Calculated properties

Task: estimate the RPBE//rev-vdW-DF2 result for atomic chlorine on the Ni-terminated (100) surface of δ-Ni2Si (lattice axes b < a < c), precovered with 13.4 Si atoms per nm² (A = 1.05 nm²) (remark: the same calculation in rev-vdW-DF2 missed its lab check on clean surfaces; the surface itself rearranges).
Answer: chemisorption or physisorption energy (negative if bound) -3.53 eV and shift in adsorption energy vs. the clean surface (positive if weaker) -0.45 eV

Task: estimate the HSE06 result for a Cl_i center in ordered In0.25Al0.75As [P-43m] (ordered alloy, chemical potentials referenced to the elemental phases) (remark: a lower state may be missing; not checked against measurements).
Answer: formation energy with the Fermi level at midgap 1.35 eV, ground-state defect charge for EF − EV = Eg/2 -1 e, E_form at the VBM (q = +1) 0.53 eV and E_form at the VBM (q = -1) 2.42 eV

Task: estimate the HSE06 on r2SCAN geometries result for an In atom (bonded to 6 O; 3.69 Å from the defect) at an O vacancy holding one H (charge +1; as H on metal; the missing O was bonded to 1 In, 2 Ga and 1 Zn; nearest metals Ga at 1.8 Å, Zn at 2.1 Å, Ga at 2.3 Å, In at 2.4 Å and Ga at 3.5 Å) in a-In–Ga–Zn–O with cation ratio In:Ga:Zn = 1:4:1 (remark: such values missed their lab check, which had only other elements; a learned potential made the glass).
Answer: ¹¹⁵In quadrupolar coupling constant C_Q -316 MHz

Q: What does CCSD(T)//ωB97X-D3(BJ) give for the gas-phase dissociative ionization e⁻ + SiMe3(NEtMe) → SiMe3 + NEtMe⁺ (rearranged) + 2 e⁻ (remark: not checked against measurements)?
A: The thermodynamic threshold (T = 0 K) is 9.32 eV.

Q: What does rev-vdW-DF2 give for the reaction of adsorbed RhCl(PF3)2 with adsorbed BH2 to form adsorbed Rh(PF3)2 and BH2Cl on Rh(211) (remark: this method missed its lab check; a bond is so stretched that an adsorbate may be little more than its pieces; the barrier may be far too high, as the path may not begin at the reactant's lowest pose; the path may not begin at the reactant's pose; no saddle, as the path falls straight to the products)?
A: The peak energy of the proposed reaction pathway with respect to the separately adsorbed reactants is 0.79 eV.

Q: What does rev-vdW-DF2 give for the band of the Al-O stretch of OH bonded to two Al and Ru (2 modes per cell) at the reacting site after the step O-H* + Ru(EtCp)2 → O-Ru(EtCp)* + EtCpH on hydroxylated α-Al2O3(0001) with a bridging OH density of 15.3 nm⁻² (simulation cell of 1.4 nm²) (remark: the product may have lower forms)?
A: The average interatomic distance in the bonds that stretch is 1.850 angstrom.

Task: estimate the r2SCAN result for tungsten solute at the Σ7 CSL symmetric tilt boundary (321)[-111] in fcc iridium (Ir substitutional site, 3.5 Å off the boundary plane, 1 solute/0.83 nm²) (remark: this method missed its lab check).
Answer: E_seg relative to a substitutional site in bulk Ir (negative if bound) 0.15 eV

Task: estimate the rev-vdW-DF2 result for solid Sn(C7H5O2)2(Me)2 (C7H5O2 has SMILES O=c1cccccc1[O-]) (molecular crystal, space group P21/c, 4 formula units per primitive cell) (remark: this method missed its lab check on differences between like compounds; probably too high, as the crystal has no thermal expansion or disorder).
Answer: solid-to-vapor entropy change at 1 bar and 298 K 245 J/(mol K)

Task: estimate the PBEsol on r2SCAN geometries result for Ni migration by the vacancy mechanism in TaN [P-62m] (on Ta's site, paired with a vacancy of Ta) (remark: not checked against measurements; activation energies built on it missed their lab check).
Answer: Em along [001] 3.55 eV, upper limit of the migration energy within the (001) plane 4.15 eV, upper limit on the migration energy for diffusion in all three dimensions 4.15 eV and highest saddle-point energy for solute jumps, relative to the most stable solute–vacancy pair 0.96 eV

Q: What does RPBE-D3//r2SCAN+rVV10 give for acetylacetone (enol) adsorbed on β-Si3N4(10-10) with 4.5 NH2 and 4.5 NH per nm² (coverage 0.76 per nm², intact) (remark: not checked against measurements; at best metastable, as a reacted form is lower in r2SCAN+rVV10)?
A: The E_slab+ads − E_slab − E_ads,free is -0.88 eV.

Q: What does r2SCAN on HSE06 geometries give for Ga on Zr's site next to Nb on Zr's site in monoclinic ZrO2 [P21/c] (charge +1, spin 1/2, about C1 symmetry) (remark: a lower, rearranged state exists)?
A: The total gallium spin population is -0.01 electrons, the total niobium spin population is 0.00 electrons, the total oxygen spin population is 1.04 electrons and the total zirconium spin population is -0.03 electrons.

Q: What does LAK on r2SCAN geometries give for a Zn atom (bonded to 4 O; 3.04 Å from the defect) at interstitial H (charge -1; as a hydroxyl; nearest metals Zn at 2.3 Å, Zn at 2.5 Å, Zn at 2.5 Å, Zn at 2.5 Å and In at 2.8 Å) in In-Zn-O in the amorphous phase (In:Zn at. ratio 1:5) (remark: such values missed their lab check; a learned potential made the glass; it may ionize in a larger cell; metals trap two of the electrons, and in HSE06 such forms are almost never as stable as charge +1; includes a lasting rearrangement of the glass)?
A: The ⁶⁷Zn NQCC (C_Q) is 14.9 MHz.